harmonic transition-state theory on optB88-vdW//rev-vdW-DF2 predicts that the reaction Mo(Cp)* + H* → Mo* + CpH* on Mo(110) (remark: the same calculation in rev-vdW-DF2 missed its lab check on barriers; the saddle is only one stage's, and another may be higher; the barrier may be far too high, as the path may not begin at the reactant's lowest pose; DFT didn't follow the whole path) has a common logarithm of the rate constant of the forward reaction in s⁻¹ per site, at 200 °C and unit coverages of 2.5, a common logarithm of the rate constant of the forward reaction in s⁻¹ per site, at 300 °C and unit coverages of 4.3, a common logarithm of the rate constant of the forward reaction in s⁻¹ per site, at 400 °C and unit coverages of 5.5 and a log₁₀(k_−1/s⁻¹), reverse step, per site with θ = 1 for each reacting adsorbate, T = 300 °C of 10.6.
harmonic transition-state theory on optB88-vdW//rev-vdW-DF2 predicts that the reaction CH3OH* → CH3* + OH* on Ru(0001) (remark: the same calculation in rev-vdW-DF2 missed its lab check on barriers) has a log10(kf/s⁻¹) at 200 °C of -3.1, a log10(kf/s⁻¹) at 300 °C of -0.2, a log10(kf/s⁻¹) at 400 °C of 1.9, a log₁₀(k_−1/s⁻¹), reverse step, per site with θ = 1 for each reacting adsorbate, T = 300 °C of -7.9 and a log10 of the reactive sticking probability at 300 °C of -9.8.